Computed values

According to HSE06, orthorhombic In$_4$AlP$_3$Sb$_2$ (Imm2) (on the lattice of In4AlAs3Sb2) has a calculated energy band gap of 0.40 eV.